Calculated properties

## transfer of one hydrogen atom from HCOOH* to the surface, leaving HCOO*, on Ir(111) initially covered with 1.9 Cp rings/nm², 1.61 nm² cell
harmonic transition-state theory on rev-vdW-DF2 results
remark: this method missed its lab check on clean surfaces' barriers; the layer has a lower arrangement that the search missed; any barrier to entering the layer is left out
log10 of the reaction probability per collision from the gas (300 °C, if the layer doesn't block it): 0.0

## the reaction O3* → O2* + O* on Ru(10-15) precovered with 2.2 tmm per nm², 1.35 nm² cell, tmm: trimethylenemethane
harmonic transition-state theory on r2SCAN+rVV10//rev-vdW-DF2 results
remark: the same calculation in rev-vdW-DF2 missed its lab check on clean surfaces' barriers; the layer has a lower arrangement that the search missed; the layer rearranges into a higher form than its reference, and a lower one may exist; the search may have missed a lower arrangement of the layer; the barrier may be far too high, as the top wasn't joined to the reactant; any barrier to entering the layer is left out; no saddle, as the path falls straight to the products; further bonds break past the saddle
log10 of the reaction probability per collision from the gas (300 °C, if the layer doesn't block it): 0.0

## elementary step RhCl(CO)2* → Rh(CO)2* + Cl* on Zn-covered Rh(111) with 15.9 preadsorbed Zn atoms per nm², 1.01 nm² cell
harmonic transition-state theory on optB88-vdW//rev-vdW-DF2 results
remark: the same calculation in rev-vdW-DF2 missed its lab check on clean surfaces' barriers; may be too fast, as any rise to the separated fragments isn't counted
log10 of the reaction probability per collision from the gas (300 °C): 0.0

## reaction MoH2Cp2* → MoH2(cyclo[CCHCHCHCH])(Cp)* + H* on Mo(110)
harmonic transition-state theory on optB88-vdW//rev-vdW-DF2 results
remark: the same calculation in rev-vdW-DF2 missed its lab check on barriers; it probably has a faster way to split
log10 of the reaction probability per collision from the gas (300 °C): 0.0